formula; symmetry; theory; mass of Th per volume by the RPA [g/cm³]
Th₅Ni₆; #65; derived from the RPA on the volume (on r²SCAN's orbitals); 8.34
Th₂Cu₂Pb; #127; derived from the RPA on the volume (on r²SCAN's orbitals); 6.63
Th4NSe3; Cmmm; derived from the RPA on the volume (on r²SCAN's orbitals); 8.04